First-principles data

r2SCAN predicts that Au at the Σ13 (510)[001] symmetric tilt grain boundary in bcc Mo (one solute atom per 0.76 nm²) (remark: not checked against measurements) has a ΔE_seg,FS from substitutional bulk Mo, minimum-energy site on either fracture surface, negative if bound of -2.68 eV.